Formula  Case  Functional  Remark  Mean Bader charge of Zr [e]
La-doped tetragonal (P42/nmc) Hf<sub>0.75</sub>Zr<sub>0.25</sub>O<sub>2</sub> with La on 6.25% of cation sites and compensating vacancies on 1.56% of O sites  relaxed lattice parameters and positions (zero stress), one Hf<sub>23</sub>Zr<sub>7</sub>La<sub>2</sub>O<sub>63</sub> SQS, no configurational averaging  r²SCAN+rVV10  the tetragonal cell is distorted, and is tetragonal only on average  2.69